{"compound": "Ag2MnTi2S6", "space_group": "P-31m, trigonal", "method": "DFT-r2SCAN", "Curie–Weiss temperature [K]": -4.9}
{"compound": "Sr2Ag7Ga", "space_group": "P-4m2, tetragonal", "method": "DFT-r2SCAN", "formation energy from the elements [eV atom⁻¹]": -0.16}
{"compound": "Hg3FeO2F6", "space_group": "R-3m, rhombohedral", "method": "r2SCAN+U+rVV10", "magnetic moment per atom [μB/atom]": 0.48}
{"compound": "InO2H", "space_group": "Pnnm, orthorhombic", "method": "DFT-r2SCAN", "bulk modulus B [GPa]": 176}
{"compound": "AuRh2Te4", "space_group": "C2/m, monoclinic", "method": "DFT-r2SCAN", "DOS at E_F with SOC [per eV per atom]": 0.29}
{"compound": "BaZn2In9", "space_group": "P6/mmm, hexagonal", "method": "DFT-r2SCAN", "abs. cross section per particle volume (small sphere in water, 400–700 nm) [μm²/μm³]": 7.1, "abs. cross section per particle volume (small sphere in water, 700–1350 nm) [μm²/μm³]": 2.1}
{"compound": "InGe2NbO8", "space_group": "I-4m2, tetragonal", "method": "DFT-HSE06", "calculated energy gap [eV]": 4.69}
{"compound": "Sc3CuAu2", "space_group": "P4/mmm, tetragonal", "method": "DFT-r2SCAN", "average Bader charge of Sc [e]": 1.60, "average Bader charge of Cu [e]": -1.45, "average Bader charge of Au [e]": -1.68}